According to r2SCAN-L, a neutral Ir-on-Si antisite (Ir_Si) in SrIr₂Si₂ [I4/mmm] (45-atom supercell, referenced to the pure elements) (remark: doubtful: it includes the strain energy of another functional's geometry) has a defect formation enthalpy ΔHf of 2.09 eV.